First-principles data

[HSE06 hybrid DFT] triclinic Cd3SSe5Zn3 [P1], neutral Se vacancy (site 2 of 5), 24-atom cell, from the pure elements: formation energy = 3.18 eV